Calculated properties

Q: What does vdW-DF2 give for ordered Ge0.5Si0.5O2 (space group Cmmm) (+2.4% biaxial strain in the (001) plane)?
A: The volume is 9.8 Å³/atom.

Task: estimate the GGA-PBEsol result for a 2D slab of ordered PbS0.5Se0.5 (+1% uniaxial strain along a shortest lattice vector).
Answer: lattice constant a 4.294 Å, lattice constant b 4.229 Å, mean distance to the nearest neighbour 2.722 Å, height between the outermost atoms 2.775 Å, shortest distance from Se to its first shell of neighbours 2.775 Å and longest distance from Se to its first shell of neighbours 3.022 Å

Q: What does HSE06@PBE give for CdGeO3 (space group R-3c) (+2% biaxial strain in the (0001) plane)?
A: The theoretical band gap is 2.36 eV.

Q: What does MACE-MPA-0 (machine-learned potential) give for Cr3Ge (space group Pm-3n)?
A: The energy relative to the Pm-3m structure is -254.5 meV/atom.